Computed values

Ni4La3P4O2 in I4/mmm, no. 139 by DFT-r2SCAN -> volume-normalised absorption cross-section of a small spherical particle in water over 400–700 nm 23 μm²/μm³, volume-normalised absorption cross-section of a small spherical particle in water over 700–1350 nm 9.9 μm²/μm³
GaCu6Si in P-6m2, no. 187 by DFT-r2SCAN -> volume-normalised absorption cross-section of a small spherical particle in water over 400–700 nm 23 μm²/μm³, volume-normalised absorption cross-section of a small spherical particle in water over 700–1350 nm 2.1 μm²/μm³